Computed values

| Compound | Space group | Functional | Total energy with respect to the P312-ordered phase [meV/atom] |
|---|---|---|---|
| LaPtSbO6 | #163 | DFT (PBEsol) | -0.176 |